Computed values

We ran DFT (PBEsol) on a (111) film of Pt (about 9 Å thick, with Rh for the outermost Pt) and found that its magnetic moment is 0.43 μB/atom.